Computed values

compound & system & method & remark & result \\
\hline
thermal ALD of Mo5Si3 on Si-terminated Mo5Si3(110) from Mo(CO)6, then SiH3Cl & doses: 10 Pa for 2 s then 100 Pa for 10 s, with 5 s purges & a mean-field microkinetic model on optB88-vdW//rev-vdW-DF2 (worse than guessing on published processes) & this model missed its lab check; growth from the precursor alone may be false; the model has no sink for the precursor's carbon, so any that stays limits growth; some by-products' volatility is assumed; unlimited, CVD-like growth from an endless supply of gas, off the film's composition & net per-cycle Mo growth at 400 °C 0.99 atoms/nm²; net per-cycle Si growth at 400 °C 2.0 atoms/nm² \\
thermal ALD of MoSi2 on Mo/Si-terminated tetragonal MoSi2(110) from MoBr4, then Si3H8 & doses: 10 Pa for 2 s then 100 Pa for 10 s, with 5 s purges & a mean-field microkinetic model on optB88-vdW//rev-vdW-DF2 (worse than guessing on published processes) & this model missed its lab check; growth from the precursor alone may be false; self-limited growth & net per-cycle Mo growth at 300 °C 10 atoms/nm²; net per-cycle Si growth at 300 °C 21 atoms/nm² \\
thermal ALD of Mo2N on Mo/N-terminated β-Mo2N(001) from Mo((CH3)3CN)2(N(CH3)2)2, then NH3 & doses: 10 Pa for 2 s then 100 Pa for 10 s, with 5 s purges & a mean-field microkinetic model on RPBE//rev-vdW-DF2 (worse than guessing on published processes) & this model missed its lab check; the model lacks some of a nitride's states, so a lack of growth may be false; the model has no sink for the precursor's carbon, so any that stays limits growth; saturation is unsure, as dense layers rebuild the surface; no growth of Mo2N; that may be false, as this functional puts deposition too far uphill & net per-cycle Mo growth at 400 °C 0.00 atoms/nm²; net per-cycle N growth at 400 °C 0.00 atoms/nm² \\
thermal ALD of Mo on Mo(111) using Mo(CO)₆ and O₂ & doses: 10 Pa for 2 s then 100 Pa for 10 s, with 5 s purges & a mean-field microkinetic model on r2SCAN+rVV10//rev-vdW-DF2 (worse than guessing on published processes) & this model missed its lab check; the model has no sink for the precursor's carbon, so any that stays limits growth; saturation is unsure, as dense layers rebuild the surface; unlimited, CVD-like growth from an endless supply of gas, with solid C favoured; the precursor alone deposits more if its residues can form a compound & net per-cycle Mo growth at 200 °C 92 atoms/nm²; net per-cycle Mo growth at 300 °C 12000 atoms/nm²; net per-cycle Mo growth at 400 °C 4700 atoms/nm² \\
thermal ALD of Mo₃Si on Si-terminated Mo₃Si(110) using Mo(CO)₆ and then SiH₃N(CH₃)₂ & doses: 10 Pa for 2 s then 100 Pa for 10 s, with 5 s purges & a mean-field microkinetic model on r2SCAN+rVV10//rev-vdW-DF2 (worse than guessing on published processes) & this model missed its lab check; growth from the precursor alone may be false; the model has no sink for the precursor's carbon, so any that stays limits growth; saturation is unsure, as dense layers rebuild the surface; no growth of Mo3Si, with solid C favoured; that may be false, as this functional puts deposition too far uphill & net per-cycle Mo growth at 200 °C 0.00 atoms/nm²; net per-cycle Si growth at 200 °C 0.00 atoms/nm² \\